Task: estimate the r2SCAN meta-GGA result for SC16 gallium(III) arsenide(110) surface (12.2 Å film).
Answer: electron affinity χ 4.33 eV
As measured, GaAs (F-43m) has an electron affinity of 4.07 eV (single crystal, (110) face, photoelectric threshold minus gap).